crystal & case & method & remark & standard deviation of the whole ESR pattern from In, Ga and H hyperfine splittings (mean over 7 sites) [mT] & standard deviation of the whole ESR pattern from In, Ga and H hyperfine splittings (lowest of 7 sites) [mT] & standard deviation of the whole ESR pattern from In, Ga and H hyperfine splittings (highest of 7 sites) [mT] & scatter (1σ) of the standard deviation of the whole ESR pattern from In, Ga and H hyperfine splittings (over 7 sites) [mT] \\
\hline
a-InGaZnO$_{4}$ (low density, 4.75 g/cc) & interstitial H (charge 0; with a neutral H atom or a hole on O) & HSE06 on r2SCAN geometries & not checked against measurements; a learned potential made the glass; such forms are almost never the stable ones; some sites aren't minima in HSE06; most sites ionize in HSE06 & 34.1 & 15.5 & 99.3 & 29.9 \\